Calculated properties

Q: What does DFT-r2SCAN give for orthorhombic cesium sodium rhenium hydride (CsNaReH9) (Pnma)?
A: The electron effective mass mn* (density of states) is 2.9 m₀, the effective conduction band density of states (300 K) is 1.2e+20 per cm³, the spacing of the two lowest CBs is 0.00 eV, the hole mass is 3.6 m₀, the m*_DOS,h is 3.9 m₀ and the effective density of states for holes at T = 300 K is 1.9e+20 per cm³.

Q: What does DFT-r2SCAN give for tetragonal Ni4La2AsP3 (P-4m2)?
A: The La-site Vzz is 1.17 ×10²¹ V/m², the η of the EFG at La is 0.09, the La quadrupolar coupling magnitude is 5.81 MHz, the highest zero-field quadrupole resonance frequency of the La nuclei is 1.24 MHz, the As-site Vzz is -14.0 ×10²¹ V/m² and the η of the EFG at As is 0.00.

Q: What does r2SCAN+rVV10 give for Ba2BiInTe5 (Cmc21)?
A: The compression modulus is 33 GPa.

Task: estimate the DFT-r2SCAN result for tetragonal MgTa4Rh5 intermetallic (P4/mmm).
Answer: Drude plasma frequency 5.66 eV, root mean square (RMS) electron velocity on the Fermi surface 4.86 ×10⁵ m/s, ρ0 × λ 8.26 ×10⁻¹⁶ Ω m², minimum plasma frequency 4.98 eV, plasma frequency along the direction where it is highest 5.97 eV and product of bulk resistivity and mean free path (ρ0λ) along the optimal axis 7.38 ×10⁻¹⁶ Ω m²